Simulation summary

[r2SCAN] MgAgAu (Cmcm, no. 63): unscreened plasma energy of free electrons = 7.17 eV, least unscreened plasma energy over polarisations = 6.65 eV, plasmonic quality −ε1/ε2 at 633 nm = 1.9, sunlight absorbed by an opaque piece = 19 %, daylight through a 10 nm film = 36 %, width of hyperbolic range = 0.00 eV